Calculated properties

InGaZnO4 (amorphous, low density, 4.75 g/cm³), In atom (with a share of the trapped electrons; neighbours O at 2.17, 2.30 and 2.51 Å; nearest metal Zn at 3.14 Å; 3.22 Å from the defect) at an O vacancy holding one H (charge -1; as H on metal; the missing O was bonded to 2 In, 1 Ga and 1 Zn; nearest metals Zn at 2.1 Å, Ga at 2.2 Å, In at 2.6 Å, Ga at 3.2 Å and In at 3.2 Å) by HSE06 on r2SCAN geometries (remark: such values missed their lab check, which had only other elements; a learned potential made the glass; it may ionize in a larger cell; metals trap two of the electrons, and in HSE06 such forms are almost never as stable as charge +1; includes a lasting rearrangement of the glass) -> quadrupole coupling C_Q of ¹¹⁵In -278 MHz, field-gradient asymmetry η 0.63